First-principles data

Crystal & Symmetry & measured & Functional & Result \\
\hline
MgMn4O8 & Pm & - & r2SCAN+U shifted to the HSE06 gap & refractive index at 589 nm (at 26° from a) 2.28; refractive index at 589 nm (at 28° from c) 2.48; refractive index at 589 nm (nearly perpendicular to the ac plane) 2.66 \\
MoO$_{24}$P$_6$Ta$_3$ & #146 & - & r2SCAN+U shifted to the HSE06 gap & refractive index at 589 nm (across c) 1.86; refractive index at 589 nm (along c) 1.85 \\
Br$_4$I$_2$ReTl$_2$ & #12 & - & r2SCAN+rVV10 shifted to the HSE06 gap & refractive index at 589 nm (at 11° from a) 2.57; refractive index at 589 nm (at 56° from c) 2.59; refractive index at 589 nm (along b) 2.60 \\
Cl$_2$S$_2$Sr$_3$ & #12 & - & r2SCAN+rVV10 shifted to the HSE06 gap & refractive index at 589 nm (at 45° from c) 1.83; refractive index at 589 nm (at 31° from a) 1.88; refractive index at 589 nm (along b) 1.89 \\
Bi$_2$ClNdO$_4$ & #123 & - & r2SCAN shifted to the HSE06 gap & refractive index at 589 nm (across c) 2.35; refractive index at 589 nm (along c) 2.25 \\
BiCdIO$_2$ & #11 & - & r2SCAN shifted to the HSE06 gap with spin–orbit coupling & refractive index at 589 nm (along b) 2.40; refractive index at 589 nm (at 45° from a) 2.44; refractive index at 589 nm (at 36° from c) 2.54 \\
Ag$_3$AsF$_6$I$_2$ & #12 & - & r2SCAN+rVV10 shifted to the HSE06 gap & refractive index at 589 nm (at 20° from a) 1.91; refractive index at 589 nm (along b) 1.97; refractive index at 589 nm (at 21° from c) 2.06 \\
dipotassium disulfide (K$_2$S$_2$) & #194 & - & r2SCAN+rVV10 shifted to the HSE06 gap & refractive index at 589 nm (across c) 1.78; refractive index at 589 nm (along c) 2.11 \\
C$_{16}$H$_{11}$Cl$_2$NO$_4$ & #2 & - & r2SCAN+rVV10 shifted to the HSE06 gap & refractive index at 589 nm (at 36° from a) 1.74; refractive index at 589 nm (at 43° from b) 1.84; refractive index at 589 nm (at 54° from a) 2.10 \\
NH$_4$Li(NH$_3$)$_4$PNH$_2$S$_3$·NH$_3$ & #2 & - & r2SCAN+rVV10 shifted to the HSE06 gap & refractive index at 589 nm (at 28° from a) 1.71; refractive index at 589 nm (at 26° from c) 1.80; refractive index at 589 nm (nearly perpendicular to the ac plane) 1.81 \\
Na$_2$CoO$_3$ & C2/m & - & r2SCAN+U shifted to the HSE06 gap & refractive index at 589 nm (at 9° from c) 2.26; refractive index at 589 nm (nearly perpendicular to the bc plane) 2.60; refractive index at 589 nm (along b) 2.69 \\
CsTlCeBr6 & P-31c & - & r2SCAN+rVV10 shifted to the HSE06 gap & refractive index at 589 nm (across c) 2.15; refractive index at 589 nm (along c) 1.94 \\
F$_6$PbPdRb & #74 & - & r2SCAN shifted to the HSE06 gap & refractive index at 589 nm (along a) 1.71; refractive index at 589 nm (along b) 1.95; refractive index at 589 nm (along c) 1.72 \\
La$_3$Na$_3$S$_8$Sn & #166 & - & r2SCAN+rVV10 shifted to the HSE06 gap & refractive index at 589 nm (across c) 2.52; refractive index at 589 nm (along c) 2.30 \\
Fe$_3$Li$_2$O$_8$Sb & #186 & - & r2SCAN+U shifted to the HSE06 gap & refractive index at 589 nm (across c) 2.15; refractive index at 589 nm (along c) 2.08 \\
magnesium metaborate (MgB$_2$O$_4$) & #15 & MgB2O4 (phase not stated): refractive index 1.66 (at 589 nm, greatest principal value) & r2SCAN shifted to the HSE06 gap & refractive index at 589 nm (at 16° from a) 1.66; refractive index at 589 nm (at 34° from c) 1.68; refractive index at 589 nm (along b) 1.68 \\
CsF$_6$FeRb & #119 & - & r2SCAN+U shifted to the HSE06 gap & refractive index at 589 nm (across c) 1.61; refractive index at 589 nm (along c) 1.68 \\
Br$_6$RbTiTl$_2$ & #2 & - & r2SCAN+U+rVV10 shifted to the HSE06 gap & refractive index at 589 nm (at 27° from b) 2.00; refractive index at 589 nm (at 56° from a) 2.02; refractive index at 589 nm (at 34° from a) 2.03 \\
HAsTeO5 & P21/c & - & r2SCAN+rVV10 shifted to the HSE06 gap & refractive index at 589 nm (at 3° from c) 1.89; refractive index at 589 nm (nearly perpendicular to the bc plane) 1.99; refractive index at 589 nm (along b) 2.08 \\
K2CrO3 & C2/c & - & r2SCAN+U shifted to the HSE06 gap & refractive index at 589 nm (at 20° from a) 1.75; refractive index at 589 nm (along b) 1.90; refractive index at 589 nm (at 27° from c) 1.91 \\
YAgS2 & Imma & - & r2SCAN shifted to the HSE06 gap & refractive index at 589 nm (along a) 2.73; refractive index at 589 nm (along b) 2.79; refractive index at 589 nm (along c) 2.62 \\
Cl$_8$K$_5$Mn & #65 & - & r2SCAN+U+rVV10 shifted to the HSE06 gap & refractive index at 589 nm (along a) 1.65; refractive index at 589 nm (along b) 1.54; refractive index at 589 nm (along c) 1.66 \\
CsCmMo$_2$O$_8$ & #49 & - & r2SCAN shifted to the HSE06 gap & refractive index at 589 nm (along a) 2.03; refractive index at 589 nm (along b) 2.01; refractive index at 589 nm (along c) 1.99 \\
ordered MoTe$_{0.5}$S$_{1.5}$ & #156 & - & r2SCAN+rVV10 shifted to the HSE06 gap & refractive index at 589 nm (across c) 5.83; refractive index at 589 nm (along c) 3.60 \\
Cl$_6$TlV & #148 & - & r2SCAN+rVV10 shifted to the HSE06 gap & refractive index at 589 nm (across c) 3.08; refractive index at 589 nm (along c) 3.46 \\
Li2Cu2ZrS4 & C2/m & - & r2SCAN shifted to the HSE06 gap & refractive index at 589 nm (nearly perpendicular to the ab plane) 2.81; refractive index at 589 nm (along b) 3.11; refractive index at 589 nm (at 6° from a) 3.58 \\
C$_2$H$_2$N$_8$O$_3$Pb & #15 & - & r2SCAN+rVV10 shifted to the HSE06 gap & refractive index at 589 nm (along b) 1.71; refractive index at 589 nm (nearly perpendicular to the ab plane) 2.15; refractive index at 589 nm (at 4° from a) 2.19 \\
CsMnS$_2$ & #15 & - & r2SCAN+rVV10 shifted to the HSE06 gap & refractive index at 589 nm (along b) 1.89; refractive index at 589 nm (nearly perpendicular to the bc plane) 2.27; refractive index at 589 nm (at 9° from c) 2.41 \\
CsLaTe2 & P63/mmc & - & r2SCAN+rVV10 shifted to the HSE06 gap & refractive index at 589 nm (across c) 2.72; refractive index at 589 nm (along c) 2.55 \\
Ca$_3$Mn$_3$N$_5$ & #2 & - & r2SCAN shifted to the HSE06 gap & refractive index at 589 nm (at 59° from b) 1.89; refractive index at 589 nm (at 30° from a) 3.05; refractive index at 589 nm (at 28° from c) 3.56 \\
K2Mg2AsP & P4mm & - & r2SCAN+rVV10 shifted to the HSE06 gap & refractive index at 589 nm (across c) 2.76; refractive index at 589 nm (along c) 2.69 \\
Cd$_3$Cl$_8$V & #166 & - & r2SCAN+U+rVV10 shifted to the HSE06 gap & refractive index at 589 nm (across c) 1.92; refractive index at 589 nm (along c) 1.85 \\